First-principles data

## rhombohedral Zr3VSe8 in R-3m
vdW-DF results
theoretical E_gap: 0.00 eV

## orthorhombic CsTe in Pbam
GW (G₀W₀@PBEsol) results
theoretical E_gap: 2.20 eV

## trigonal Ca2RuZn6 in P-3m1, (0001) facet, 17.4 Å thick film
HISS results
theoretical E_gap: 0.00 eV

## cubic ZrPtPdIn in F-43m, (110) facet, 9.3 Å thick film
mBEEF results
theoretical E_gap: 0.00 eV

## monoclinic VNbO4 in C2/m, (001) facet, 12.5 Å thick film
HISS results
theoretical E_gap: 3.63 eV

## In2GaN3 in P-3m1
TASK results
theoretical E_gap: 1.34 eV

## orthorhombic MgSnO2 in Ama2, (100) facet, 14.5 Å thick film
HISS results
theoretical E_gap: 3.18 eV

## AuZn5 in P21/m, (010) surface, 4.0 Å film
HSE12s results
theoretical E_gap: 0.00 eV

## ordered Ta0.8Nb0.2C, (001) thin film, thickness ≈ 9 Å, Hf substituted for the outermost Ta
HISS results
theoretical E_gap: 0.00 eV

## orthorhombic ZrAgInSn in Pmmm
DFT (r2SCAN) results
theoretical E_gap: 0.00 eV

## tetragonal HfTiMnRh in P4mm, (110) facet, 6.5 Å thick film
DFT-PBEsol results
theoretical E_gap: 0.00 eV

## orthorhombic Zn6Te5Se in I222
DFT-PBEsol results
theoretical E_gap: 0.46 eV

## tetragonal MgBeZn2O4 in I-42m
BEEF-vdW results
theoretical E_gap: 2.45 eV

## NiSb2 in Pa-3, (001) surface, 12.4 Å film
hybrid DFT (HSE06) results
theoretical E_gap: 0.00 eV

## tetragonal KGaPo2 in I4/mcm, (100) facet, 8.7 Å thick film
HSE12 results
theoretical E_gap: 2.10 eV

## RuRhZnSn in F-43m
hybrid DFT (HSE06) results
theoretical E_gap: 0.00 eV

## tetragonal Ta2Co2AlSb in I-42d
hybrid DFT (HSE06) results
theoretical E_gap: 1.37 eV

## Pt2B in P63/mmc, (10-11) surface, 4.9 Å film
hybrid DFT (HSE06) results
theoretical E_gap: 0.00 eV

## orthorhombic Sc2InN3 in Pmmn
BEEF-vdW results
theoretical E_gap: 1.02 eV

## tetragonal Rb2CaCl2I2 in I4/mmm, (100) facet, 13.3 Å thick film
hybrid DFT (HSE06) results
theoretical E_gap: 4.64 eV

## orthorhombic La3Ni2Si3 in Cmcm, (110) facet, 7.6 Å thick film
hybrid DFT (HSE06) results
theoretical E_gap: 0.00 eV

## monoclinic Ti2TaNbCo4Al4 in Cm
AM05 results
theoretical E_gap: 0.00 eV

## Nb10Ge7 in P-31m, (10-11) surface, 8.4 Å film
hybrid DFT (HSE06) results
theoretical E_gap: 0.00 eV

## hexagonal KBaSb in P6_3/mmc, (11-20) facet, 8.9 Å thick film
GW (G₀W₀@PBEsol) results
theoretical E_gap: 0.88 eV